Calculated properties

compound & system & functional & remark & standard deviation of per-atom O 1s binding-energy shifts in the initial-state approximation [eV] & minimum initial-state O 1s binding energy shift relative to the mean [eV] & maximum initial-state O 1s binding-energy shift relative to the mean over these atoms [eV] \\
\hline
amorphous Ga-Zn oxide (Ga:Zn = 1:5) & 78 O atoms, defect-free, quenched sample 5 & r²SCAN & not checked against measurements; a learned potential made the glass & 0.33 & -0.92 & 0.86 \\
amorphous In-Ga-Zn-O (In:Ga:Zn = 10:1:1) & 105 O atoms, defect-free, melt-quenched sample 7 & r²SCAN & not checked against measurements; a learned potential made the glass & 0.36 & -0.91 & 0.99 \\